First-principles data

Formula; Symmetry; Case; Theory; Remark; Change of the net moment by a vacancy [μB]
AlLa2N3; C2/c, #15; neutral vacancy on the N sublattice; r2SCAN meta-GGA; -; 1
Ge2S8Sr9; P2, #3; neutral vacancy on the S sublattice; r2SCAN meta-GGA; -; 0.00
Ir2La2O7; Imma, #74; neutral vacancy on the O sublattice; r2SCAN meta-GGA; -; 0.20
Be3N3Ta; P-6m2, #187; neutral vacancy on the N sublattice; r²SCANh; -; 1
NbO5Sb; Cc, #9; neutral vacancy on the O sublattice; r2SCAN meta-GGA; -; 0.00
LiNbO2; P-6m2, #187; neutral vacancy on the Nb sublattice; r2SCAN meta-GGA; -; 1
K3S4W; Pnma, #62; neutral vacancy on the S sublattice; r2SCAN meta-GGA; -; 0.11
LiMg2NiO4; C2/m, #12; neutral vacancy on the O sublattice; r²SCAN+U; -; 2
Ba4GeTe2; I-42d, #122; neutral vacancy on the Te sublattice; r²SCAN+rVV10; -; 0.00
AsCa4HfS23Sc7Zr4; P1, #1; neutral vacancy on the S sublattice; r2SCAN meta-GGA; -; 0.00
Ga3La3Mo2O12; P1, #1; neutral vacancy on the Ga sublattice; r2SCAN meta-GGA; -; -1
NSi; Pbca, #61; neutral vacancy on the Si sublattice; r2SCAN meta-GGA; unsure; 0.00